Simulation summary

Crystal & Symmetry & Method & Result \\
\hline
LiNpSn$_{2}$Cl$_{8}$ & P$\bar{1}$ & r2SCAN+rVV10 & mean atomic volume 28 A^3/atom \\
CaCu$_{6}$Sn$_{2}$ & P4/mmm & r²SCAN & mean Ca Bader volume 14.9 Å³; mean Cu Bader volume 13.8 Å³; mean Sn Bader volume 27.3 Å³ \\